(010) Be1 Ge1 N2 surface (Pna21) by G0W0 from r2SCAN, with the vacuum from r2SCAN -> ionisation energy of the most stable surface (G₀W₀) 7.57 eV, G0W0 electron affinity of the most stable surface 2.05 eV
(100) Al1 Cl1 O4 Y2 surface (Pbcm) by band alignment in G0W0 (on r2SCAN's bands) -> ionisation energy of the most stable surface (G₀W₀) 8.47 eV, G0W0 electron affinity of the most stable surface 1.48 eV
FrRaSiPN4 (Cmc21), (010) surface by band alignment in G0W0 (on r2SCAN's bands) -> ionisation energy of the most stable surface (G₀W₀) 2.65 eV, depth of the G0W0 quasiparticle conduction band edge below the vacuum level -1.21 eV
Sn3GeS8 (R-3m), (0001) surface by band alignment in G0W0 (on r2SCAN's bands) -> ionisation energy of the most stable surface (G₀W₀) 7.65 eV, depth of the G0W0 quasiparticle conduction band edge below the vacuum level 5.80 eV
(001) Cs2 Li4 O3 surface (I4/mmm) by band alignment in G0W0 (on r2SCAN's bands) -> ionisation energy of the most stable surface (G₀W₀) 2.83 eV, depth of the G0W0 quasiparticle conduction band edge below the vacuum level -1.30 eV
GeSiS3 (P-1), (001) surface by band alignment in G0W0 (on r2SCAN's bands) -> ionisation energy of the most stable surface (G₀W₀) 5.92 eV, depth of the G0W0 quasiparticle conduction band edge below the vacuum level 3.48 eV
(10-14) calcite-type AlBO3 surface by band alignment in G0W0 (on r2SCAN's bands) -> ionisation energy of the most stable surface (G₀W₀) 10.25 eV, G0W0 electron affinity of the most stable surface 0.79 eV
KAlOS (Cmce), (010) surface by band alignment in G0W0 (on r2SCAN's bands) -> ionisation energy of the most stable surface (G₀W₀) 5.78 eV, depth of the G0W0 quasiparticle conduction band edge below the vacuum level 0.01 eV
Li2(NH3)2AsH (P1), (001) surface by band alignment in G0W0 (on r2SCAN's bands) (remark: from the mean of two unlike faces) -> ionisation energy of the most stable surface (G₀W₀) 4.26 eV, depth of the G0W0 quasiparticle conduction band edge below the vacuum level 0.38 eV
(010) Ba2 Mg1 O3 surface (C2/c) by band alignment in G0W0 (on r2SCAN's bands) -> ionisation energy of the most stable surface (G₀W₀) 4.42 eV, depth of the G0W0 quasiparticle conduction band edge below the vacuum level -1.33 eV
LaAcN2 (Pc), (010) surface by band alignment in G0W0 (on r2SCAN's bands) -> ionisation energy of the most stable surface (G₀W₀) 3.00 eV, depth of the G0W0 quasiparticle conduction band edge below the vacuum level 1.70 eV